r2SCAN+rVV10 predicts that the (100) surface of Ag3TaTe4 [P-43m] (ending in half a plane of Ag over 2 Te) has an energy of the lowest unoccupied surface state below the CBM of 0.15 eV and a tensile surface stress τ averaged over in-plane directions of 0.1 N/m.
r2SCAN+U gives the (010) surface of Cs2Mn(SO4)2·6H2O [P21/c] (ending in O over OH) an energy of the lowest unoccupied surface state below the CBM of 0.12 eV and a tensile surface stress τ averaged over in-plane directions of 0.3 N/m.